Simulation summary

crystal & case & method & remark & result \\
\hline
the aqueous cleavage of the Ge-Ge bond of GeH2F-GeH3 (a cluster model of germanium) by OH⁻ & 3 further explicit waters, etchant at 1 mol/L, associative path & r2SCAN-D4/SMD//B3LYP-D4 & this method missed its lab check & Gibbs energy of the reactant complex relative to the separated reactants (25 °C) 32.1 kJ/mol; Gibbs energy of the first intermediate relative to the separated reactants (adduct, 25 °C) -4.5 kJ/mol; Gibbs energy of the second intermediate relative to the separated reactants (with the bond broken and a new group on the center, 25 °C) 55.9 kJ/mol; Gibbs energy of the third transition state relative to the separated reactants (H transfer, 25 °C) 63.3 kJ/mol; Gibbs energy of the product complex relative to the separated reactants (25 °C) -9.4 kJ/mol \\
Si-Si scission by HF(aq) (Si model cluster: Si(SiH$_{3}$)F$_{2}$-SiH$_{3}$) & 4 further explicit waters, etchant at 1 mol/L, associative path & ωB97M-V/SMD//B3LYP-D4 & this method missed its lab check & Gibbs energy of the reactant complex relative to the separated reactants (25 °C) 22.9 kJ/mol; Gibbs energy of the first transition state relative to the separated reactants (Si-F forms and H transfer, 25 °C) 24.6 kJ/mol; Gibbs energy of the intermediate relative to the separated reactants (adduct, 25 °C) 12.3 kJ/mol; Gibbs energy of the second transition state relative to the separated reactants (Si-Si breaks and 2 H transfers, 25 °C) 64.0 kJ/mol; Gibbs energy of the product complex relative to the separated reactants (25 °C) -104.9 kJ/mol \\
aqueous cleavage of the Ge-Ge bond of Ge(OGeH3)3-GeH3 (a cluster model of germanium under its native oxide) by water & 3 further explicit waters, in pure water, associative path & LC-ωPBE-D3(BJ)/SMD//B3LYP-D4 & this method missed its lab check & Gibbs energy of the reactant complex relative to the separated reactants (25 °C) 13.5 kJ/mol; Gibbs energy of the first intermediate relative to the separated reactants (adduct, 25 °C) 95.4 kJ/mol; Gibbs energy of the second transition state relative to the separated reactants (Ge-Ge breaks, 25 °C) 167.8 kJ/mol; Gibbs energy of the second intermediate relative to the separated reactants (with the bond broken and a new group on the center, 25 °C) 149.7 kJ/mol; Gibbs energy of the third transition state relative to the separated reactants (2 H transfers, 25 °C) 151.1 kJ/mol; Gibbs energy of the product complex relative to the separated reactants (25 °C) 7.6 kJ/mol \\
the aqueous cleavage of the Si-N bond of SiF3-NH2 (a cluster model of silicon nitride) by acid hydrolysis with H3O⁺ & 3 further explicit waters, etchant at 1 mol/L, associative path & r2SCAN-D4/SMD//B3LYP-D4 & this method missed its lab check; probably too high, as the hydronium must stay beside the bond & Gibbs energy of the reactant complex relative to the separated reactants (25 °C) 32.8 kJ/mol; Gibbs energy of the first transition state relative to the separated reactants (Si-O forms and H transfer, 25 °C) 49.5 kJ/mol; Gibbs energy of the first intermediate relative to the separated reactants (adduct, 25 °C) 32.0 kJ/mol; Gibbs energy of the second intermediate relative to the separated reactants (adduct, 25 °C) -21.2 kJ/mol; Gibbs energy of the third intermediate relative to the separated reactants (adduct, 25 °C) -31.7 kJ/mol; Gibbs energy of the fourth transition state relative to the separated reactants (Si-N breaks and 3 H transfers, 25 °C) 13.5 kJ/mol \\
the aqueous cleavage of the Si-H bond of Si(SiH3)F2-H (a cluster model of silicon) by OH⁻ & 3 further explicit waters, etchant at 1 mol/L, associative path & PBE0-D3(BJ)/SMD//B3LYP-D4 & this method missed its lab check & Gibbs energy of the reactant complex relative to the separated reactants (25 °C) 36.7 kJ/mol; Gibbs energy of the intermediate relative to the separated reactants (adduct, 25 °C) -49.6 kJ/mol; Gibbs energy of the second transition state relative to the separated reactants (Si-H breaks and 3 H transfers, 25 °C) 13.0 kJ/mol; Gibbs energy of the product complex relative to the separated reactants (25 °C) -128.7 kJ/mol \\
H$_{3}$O⁺-assisted cleavage of the Si-O bond in the HSQ model cluster SiH$_{3}$-OSiH$_{3}$ by aqueous HF & 3 further explicit waters, etchant at 1 mol/L, its parts already together, associative path & r2SCAN-D4/SMD//B3LYP-D4 & this method missed its lab check & Gibbs energy of the reactant complex relative to the separated reactants (25 °C) 38.1 kJ/mol; Gibbs energy of the first intermediate relative to the separated reactants (adduct, 25 °C) 54.4 kJ/mol; Gibbs energy of the second intermediate relative to the separated reactants (adduct, 25 °C) 32.0 kJ/mol; Gibbs energy of the product complex relative to the separated reactants (25 °C) 23.9 kJ/mol \\
OH⁻-mediated Si–N bond scission in aqueous solution at a SiH-NH vertex of the Si$_{4}$(NH)$_{6}$ cage (silicon nitride cluster model, H on the other vertices) & 3 further explicit waters, etchant at 1 mol/L, associative path & LC-ωPBE-D3(BJ)/SMD//B3LYP-D4 & this method missed its lab check & Gibbs energy of the reactant complex relative to the separated reactants (25 °C) 27.8 kJ/mol; Gibbs energy of the first transition state relative to the separated reactants (Si-O forms, 25 °C) 49.1 kJ/mol; Gibbs energy of the intermediate relative to the separated reactants (adduct, 25 °C) 20.0 kJ/mol; Gibbs energy of the second transition state relative to the separated reactants (Si-N breaks and H transfer, 25 °C) 28.8 kJ/mol; Gibbs energy of the product complex relative to the separated reactants (25 °C) -88.9 kJ/mol \\
the aqueous cleavage of the Si-O bond of SiF3-OGe(OH)3 (a cluster model of SiGe's oxide) by HF2⁻ & 3 further explicit waters, etchant at 1 mol/L, associative path & ωB97M-V/C-PCM//B3LYP-D4 & this method missed its lab check & Gibbs energy of the reactant complex relative to the separated reactants (25 °C) 4.2 kJ/mol; Gibbs energy of the first intermediate relative to the separated reactants (adduct, 25 °C) -32.7 kJ/mol; Gibbs energy of the second transition state relative to the separated reactants (Si-F forms and 4 H transfers, 25 °C) -5.9 kJ/mol; Gibbs energy of the second intermediate relative to the separated reactants (adduct, 25 °C) -52.1 kJ/mol; Gibbs energy of the third transition state relative to the separated reactants (Si-O breaks, 25 °C) -30.8 kJ/mol; Gibbs energy of the product complex relative to the separated reactants (25 °C) -48.9 kJ/mol \\
aqueous cleavage of the Si-C bond of Si(OH)3-CH2Cl (a cluster model of a low-k film, as made or after a plasma) by water & 3 further explicit waters, in pure water, associative path & ωB97M-V/SMD//B3LYP-D4 & this method missed its lab check & Gibbs energy of the reactant complex relative to the separated reactants (25 °C) 7.5 kJ/mol; Gibbs energy of the intermediate relative to the separated reactants (adduct, 25 °C) 54.7 kJ/mol; Gibbs energy of the second transition state relative to the separated reactants (Si-C breaks and 2 H transfers, 25 °C) 170.8 kJ/mol; Gibbs energy of the product complex relative to the separated reactants (25 °C) -86.4 kJ/mol \\
rupture of the Si–O bond of Si(OSiH$_{3}$)(OH)$_{2}$-OSiH$_{3}$ (a molecular model of SiO$_{2}$) by F⁻-assisted water attack in aqueous medium & 3 further explicit waters, etchant at 1 mol/L, associative path & ωB97M-V/C-PCM//B3LYP-D4 & this method missed its lab check & Gibbs energy of the reactant complex relative to the separated reactants (25 °C) 6.9 kJ/mol; Gibbs energy of the first transition state relative to the separated reactants (Si-O forms, 25 °C) 55.6 kJ/mol; Gibbs energy of the first intermediate relative to the separated reactants (adduct, 25 °C) 52.7 kJ/mol; Gibbs energy of the second transition state relative to the separated reactants (H transfer, 25 °C) 58.8 kJ/mol; Gibbs energy of the second intermediate relative to the separated reactants (adduct, 25 °C) 49.0 kJ/mol; Gibbs energy of the third transition state relative to the separated reactants (H transfer, 25 °C) 68.5 kJ/mol \\
acid hydrolysis of the Si–N bond in the silicon nitride cluster model Si(NH$_{2}$)$_{2}$(OH)-NHSiH$_{3}$ by H$_{3}$O⁺ in aqueous solution & 3 further explicit waters, etchant at 1 mol/L, associative path & ωB97M-V/C-PCM//B3LYP-D4 & this method missed its lab check & Gibbs energy of the reactant complex relative to the separated reactants (25 °C) -23.9 kJ/mol; Gibbs energy of the first transition state relative to the separated reactants (Si-O forms, 25 °C) -5.6 kJ/mol; Gibbs energy of the first intermediate relative to the separated reactants (adduct, 25 °C) -21.0 kJ/mol; Gibbs energy of the second transition state relative to the separated reactants (3 H transfers, 25 °C) -1.0 kJ/mol; Gibbs energy of the second intermediate relative to the separated reactants (adduct, 25 °C) -65.6 kJ/mol; Gibbs energy of the third transition state relative to the separated reactants (Si-O forms, 25 °C) -20.7 kJ/mol \\
wet-etch step in which aqueous HF$_{2}$⁻ and NH$_{4}$⁺ together break the Si-Ge bond of the SiGe model Si(GeH$_{3}$)(OH)$_{2}$-GeH$_{3}$ & 3 further explicit waters, etchant at 1 mol/L, its parts already together, associative path & ωB97M-V/C-PCM//B3LYP-D4 & this method missed its lab check & Gibbs energy of the reactant complex relative to the separated reactants (25 °C) 16.9 kJ/mol; Gibbs energy of the first transition state relative to the separated reactants (Si-F forms, 25 °C) 48.7 kJ/mol; Gibbs energy of the first intermediate relative to the separated reactants (adduct, 25 °C) 34.5 kJ/mol; Gibbs energy of the second transition state relative to the separated reactants (Si-Ge breaks, 25 °C) 38.0 kJ/mol; Gibbs energy of the second intermediate relative to the separated reactants (with the bond broken and a new group on the center, 25 °C) 22.6 kJ/mol; Gibbs energy of the third transition state relative to the separated reactants (3 H transfers, 25 °C) 31.3 kJ/mol \\